glassy InGaZnO₄, O atom (of a hydroxyl; neighbours Ga at 1.89 Å (which has 4 O), Zn at 2.03 Å (4 O); H at 0.984 Å; 0.98 Å from the defect) at interstitial H (charge +1; as a hydroxyl; nearest metals Ga at 2.3 Å, Ga at 2.4 Å, Zn at 2.6 Å, Zn at 2.6 Å and Ga at 2.9 Å), broadening width 1 eV, energies corrected to reproduce the experimental peak in ZnO / LAK with a full core hole on r2SCAN geometries (remark: not checked against measurements; a learned potential made the glass) / peak cross-section of the O K-edge absorption (1st of 3 peaks) 1.32 Mb / peak cross-section of the O K-edge absorption (2nd of 3 peaks) 1.27 Mb / peak cross-section of the O K-edge absorption (3rd of 3 peaks) 0.44 Mb